Q: What does HSE06 give for C substituting for O in rutile HfO2 (P42/mnm) (1 in 16) (remark: doubtful)?
A: The calculated widest gap near the Fermi level is 1.285 eV.
In the lab, undoped HfO2 (phase not stated) shows a band gap of 5.8 eV (approximate value).

Task: estimate the PBEsol result for CdMg<sub>2</sub>O<sub>3</sub> (I-4m2).
Answer: calculated widest gap near the Fermi level 1.290 eV and calculated gap between filled and empty levels 1.290 eV

Q: What does r2SCAN give for Sc<sub>6</sub>InAlN<sub>8</sub> (Pmmm)?
A: The calculated widest gap near the Fermi level is 0.927 eV and the calculated gap between filled and empty levels is 0.927 eV.

Task: estimate the r2SCAN result for a neutral yttrium antisite on the tantalum site (Y<sub>Ta</sub>) (site 1 of 2) in LaYTa<sub>2</sub>O<sub>8</sub> (C2) (simulation box of 24 atoms).
Answer: calculated widest gap near the Fermi level 4.076 eV and calculated gap between filled and empty levels 0.352 eV